DFT results

Calculations on Sr2Cu(SeO3)2Cl2 in P21/c with r²SCAN yield a shear modulus of elasticity of 26.9 GPa, a Young's modulus (Y) of 69.3 GPa, a Poisson's ratio ν of 0.29, a ρ of 4.42 g cm⁻³, an inverse volume compressibility of 52.8 GPa and a Ranganathan–Ostoja-Starzewski anisotropy index of 0.83.
With r2SCAN+U, we obtain for Sr3CrTi2O9 in C2/m an energy separation to the next valence band of the same spin of 0.00 eV.
With r²SCAN, we obtain for the Gd-Pd-Ga compound Gd4PdGa12 in Im-3m an average Bader volume of Gd of 17.6 Å^3, an average Bader volume of Pd of 20.9 Å^3 and an average Bader volume of Ga of 19.0 Å^3.
Calculations on Sc2Ni3RhSi4 (scandium nickel rhodium silicide) in P-4m2 with r²SCAN yield a per-atom electron population of the occupied Sc(3d) states of 1.9, an occupied Sc 3d band center relative to the Fermi level of -2.35 eV, a per-atom electron population of the occupied Ni(3d) states of 8.9, an occupied Ni 3d band center relative to the Fermi level of -2.75 eV, a per-atom electron population of the occupied Rh(4d) states of 8.4 and an occupied Rh 4d band center relative to the Fermi level of -3.63 eV.
With r2SCAN+rVV10, we obtain for Ag2VF8 (silver vanadium fluoride) in C2/m a per-atom electron population of the occupied Ag(4d) states of 9.6, an occupied Ag 4d band center relative to the Fermi level of -1.87 eV, a per-atom electron population of the occupied V(3d) states of 2.6, an occupied V 3d band center relative to the Fermi level of -6.26 eV, a per-atom electron population of the occupied F(2p) states of 5.5 and an occupied F 2p band center relative to the Fermi level of -4.44 eV.
With r²SCAN, we obtain for LaBC in P212121 a K0 of 101 GPa.
Calculations on the La-Pd-Ga-Sn compound La2Pd4GaSn3 in P-4m2 with r²SCAN yield an interband contribution to ε2 at 0.5 eV of 72, an interband contribution to ε2 at 0.75 eV of 39, an interband contribution to ε2 at 1 eV of 23, an interband contribution to ε2 at 1.25 eV of 18, an interband contribution to ε2 at 1.5 eV of 15 and an interband contribution to ε2 at 2 eV of 12.
Calculations on Pr2O2(CN2) in P-3m1 with r2SCAN shifted to the HSE06 gap yield a RI at 589 nm (polarization ⊥ c) of 1.90 and a nc(589 nm) of 2.22.
With r²SCAN, we obtain for ScRhInAl4 in P4/mmm a reflectance trough wavelength of 440 nm and a R at the reflectance dip of 45 %.
Calculations on the Sc-Zr-In compound Sc4ZrIn in Pmmm with r²SCAN yield a color coordinate L* of 79, an a* (CIELAB colour) of 0.00, a yellowness (b*) of 7 and a CIELAB chroma C* of 7.
With r²SCAN, we obtain for the Ba-In-Sn compound Ba5In2Sn5 in C2/m an average net Bader charge per Ba atom of 1.18 e, an average net Bader charge per In atom of -0.24 e and an average net Bader charge per Sn atom of -1.09 e.
Calculations on Y3AgGa3Ge2 (yttrium silver gallium germanide) in P-62m with r²SCAN (remark: metallic, and in good metals electrons carry most of the heat) yield a Pugh ratio (K/G) of 2.26, a longitudinal sound velocity of 4.44 km/s, a shear sound velocity of 2.35 km/s, a mean sound velocity vm of 2.62 km/s, a T_Debye of 286 K and a κL,min of 0.68 W/(m K).
Calculations on the Tm-Ru compound Tm5Ru2 in C2/c with r²SCAN yield an average volume per atom of 24.2 Å^3/atom.
Calculations on LaNb2Ga4 in I4/mmm with r²SCAN yield a Re(ε) at 633 nm of 11 and an imaginary part of the dielectric function at 633 nm of 20.
Calculations on SrIn2Se4 (strontium indium selenide) in Fddd with r2SCAN+rVV10 yield an energy separation between the two highest valence bands of 0.00 eV.
With r2SCAN shifted to the HSE06 gap, we obtain for monoclinic CaGe2O5 a long-wavelength refractive index of 1.82, an electronic dielectric constant of 3.32, a refractive index at 589 nm of 1.85, a birefringence in the long-wavelength limit of 0.041, a birefringence value (Δn) at λ = 589 nm of 0.041 and a reciprocal dispersive power of 50.
Calculations on the Ca-Zn-Bi compound CaZnBi in C2/m with r2SCAN+rVV10 yield an interband contribution to ε2 at 3 eV of 22 and an interband contribution to ε2 at 5 eV of 5.6.
Calculations on LaMn3Ti4O12 (lanthanum manganese titanium oxide) in Im-3 with HSE06 yield a calculated band gap of 0.00 eV.
Calculations on the Ta-Ru-Pt compound Ta5RuPt4 in P4/mmm with r²SCAN yield an average Bader volume of Ta of 13.5 Å^3, an average Bader volume of Ru of 16.8 Å^3 and an average Bader volume of Pt of 19.1 Å^3.
Calculations on Ni4Y2Ge3P in P4mm with r²SCAN yield a per-atom electron population of the occupied Ge(4p) states of 3.1, an occupied Ge 4p band center relative to the Fermi level of -3.72 eV, a per-atom electron population of the occupied P(3p) states of 3.8 and an occupied P 3p band center relative to the Fermi level of -4.85 eV.
With r²SCAN, we obtain for the La-Ga-Sn compound La4Ga2Sn5 in P2/m a R(450 nm) of 49 %, a R(550 nm) of 51 %, a R(633 nm) of 52 % and a R(650 nm) of 52 %.
Calculations on the Ni-Ga-Al compound Ni3Ga2Al2 in R-3m with r²SCAN yield a Re(ε) at 633 nm of -4.4 and an imaginary part of the dielectric function at 633 nm of 9.3.
With r²SCAN, we obtain for D019 Al3Ti a Ti 3d partial density of states at the Fermi level per eV per Ti atom of 1.27 and an Al 3p partial density of states at the Fermi level per eV per Al atom of 0.19.
Calculations on ordered Ba0.5Sr0.25Ca0.25Te in P2/m with GW (G0W0 from r2SCAN) yield a calculated minimum direct band gap of 2.99 eV, a Z_VBM of 0.79, a quasiparticle renormalization factor Z at the CBM of 0.81, a calculated energy gap including spin-orbit interaction of 2.72 eV and a calculated direct gap Eg,dir with spin-orbit coupling included of 2.74 eV.